compound; case; functional; remark; energy with respect to 0.937 rutile TiO2 + 0.063 rutile GeO2 [meV per formula unit]
rutile TiO2 with 1 Ge for Ti in 16 formula units; stress-free; LDA; not checked against measurements; 11.3